rhombohedral ScHI2 in R3m, no. 160 by HSE06+BSE → exciton binding energy (lowest direct state) 0.421 eV, lowest dipole-allowed exciton energy 2.873 eV, refractive index at λ = 589 nm from the Bethe–Salpeter equation 2.924
Ba2CoCuN2 in Pmmm by r²SCAN → DOS within ~0.4 eV of EF 0.428 states/eV per atom, maximum site-projected spin moment 1.540 μB, spin polarization near the Fermi level -3.70 %